Computed values

Compound  Space group  Case  Functional  Calculated direct band gap [eV]
tetragonal PbTiO3  -  -1% biaxial strain in the (110) plane  PBE0  4.593
Mg1 Te3 Zn2  #115  +4.5% shear strain between [100] and [001]  PBE  1.449
ordered Na0.5Li0.5NbO3  #146  at 12 GPa  PBEsol  3.381
ordered CdS0.5Se0.5  #8  -  PBEsol  0.739